The (0 1 0) surface of orthorhombic Ga$_{2}$In$_{2}$Ti$_{7}$B$_{8}$ (space group Pmn2$_{1}$, #31) was studied in PBEsol, where its surface energy equals 0.70 J/m².
Within r²SCAN, the (310) surface of Ra3Ba13O16 (space group Im-3m) is found to have a surface energy of 0.51 J/m².
The (0 0 1) surface of monoclinic cobalt diantimonide (space group P2$_{1}$/c, #14) (non-spin-polarized) was studied in r²SCAN, where its surface energy equals 1.03 J/m².
The (-112) surface of K3Ba(CN2)(OCN)3 (space group P1) was studied in r²SCAN, where its surface energy equals 0.27 J/m².
The (1 0 0) surface of cubic W$_{2}$La$_{3}$Li$_{3}$O$_{12}$ (space group Ia-3d, #230) was studied in r²SCAN, where its surface energy equals 1.23 J/m².
Within r²SCAN, the (1 1 0) surface of cubic Rh$_{6}$Pb$_{4}$O$_{19}$ (space group I23, #197) is found to have a surface energy of 0.88 J/m².
The (0 1 0) surface of orthorhombic SrBaSiO$_{4}$ (space group Pnma, #62) was studied in r²SCAN, where its surface energy equals 0.88 J/m².
Within r²SCAN, the (1 1 0) surface of cubic Cu$_{3}$Pt (space group Pm-3m, #221) is found to have a surface energy of 1.88 J/m².
Within r2SCAN+rVV10, the (010) surface of SrBeI4 (space group P21/c) is found to have a surface energy of 0.17 J/m².
Within r²SCAN, the (11-24) surface of KCdP (space group P63/mmc) is found to have a surface energy of 0.48 J/m².
The (3 3 1) surface of cubic IrRu$_{6}$WTi$_{4}$Sc$_{4}$ (space group Fm-3m, #225) was studied in PBEsol, where its surface energy equals 2.50 J/m².
Within r²SCAN, the (10-17) surface of rhombohedral TaBa$_{2}$SbO$_{6}$ (space group R3, #146) is found to have a surface energy of 0.40 J/m².